formula & system & method & remark & log10 of the ratio of the uptake rate on Mo(110) to that on SiO2 at 150 °C & log10 of the ratio of the uptake rate on Mo(110) to that on SiO2 at 250 °C & log10 of the ratio of the uptake rate on Mo(110) to that on SiO2 at 350 °C \\
\hline
bare Mo(110) versus amorphous SiO2 with 4.1 OH per nm² & initial uptake of (diisopropylamino)silane with no inhibitor, precursor at 10 Pa & transition-state theory on optB88-vdW//r2SCAN+rVV10 (no better than guessing on published processes) & r2SCAN+rVV10 missed its lab check on sticking probabilities; first steps on ideal surfaces, not a film's selectivity; one patch of a glass that a learned potential made; the reference surface relaxed to a lower form; the slab has a lower form; this approach missed its lab check on selectivity; uptake on Mo(110) may be too high & 0.0 & 0.0 & 0.1 \\